Within DFT (r2SCAN), tetragonal Ac3Ta2O2N5 (I4/mmm) is found to have a volume of 15.0 Å³/atom.
Within r2SCAN+rVV10 shifted to the HSE06 gap, monoclinic K2OsBr2Cl4 (C2/m) is found to have a computed onset above band gap of 0.09 eV, an onset of direct absorption at 10 per μm of 1.68 eV, a direct absorption at 589 nm of 1.5 per μm and an efficiency of an ideal solar cell 0.5 μm thick by direct absorption of 22.7 %.
orthorhombic CsZnScS3 (Cmcm) was studied in hybrid DFT (HSE06), where its computed least direct gap equals 3.24 eV and its computed band gap with spin-orbit coupling equals 3.16 eV.
hexagonal Zr6RhSe2 (P-62m) was studied in DFT (r2SCAN), where its states at the Fermi level per eV per atom of its element (Zr 4d) equals 0.67, its states at the Fermi level per eV per atom of its element (Rh 4d) equals 0.30 and its states at the Fermi level per eV per atom of its element (Se 4p) equals 0.047.
Within r2SCAN+U, monoclinic Li4PdPuO6 (C2) is found to have a sizes of spin moments (with spin-orbit coupling, Pu) of 3.33 μB.
Y4PtPSe2 (P2/m) was studied in DFT (r2SCAN), where its elastic constant (C11) equals 117 GPa, its elastic constant (C12) equals 48.0 GPa, its elastic constant (C13) equals 62.4 GPa, its elastic constant (C22) equals 139 GPa, its elastic constant (C23) equals 54.4 GPa and its elastic constant (C33) equals 116 GPa.
Within r2SCAN+rVV10, triclinic C4H2ClF6N3O (P-1) is found to have a mean Bader basin volume (C) of 4.8 Å³, a mean Bader basin volume (H) of 2.8 Å³, a mean Bader basin volume (O) of 16.0 Å³, a mean Bader basin volume (N) of 12.9 Å³, a mean Bader basin volume (Cl) of 29.4 Å³ and a mean Bader basin volume (F) of 14.8 Å³.
Pd3Ag4 (Immm) was studied in DFT (r2SCAN), where its electrons per atom (filled shells, Pd 4d) equals 9.5, its band centre from the Fermi level (filled shells, Pd 4d) equals -1.95 eV, its electrons per atom (filled shells, Ag 4d) equals 9.8 and its band centre from the Fermi level (filled shells, Ag 4d) equals -4.36 eV.